Computed values

## LiGe2N3 in No. 36
PBEsol, averaged at 300 K results
average hole effective mass: 2.24 m_0

## RhPdSi in No. 216
GGA-PBEsol results
atomic volume: 14.5 A^3/atom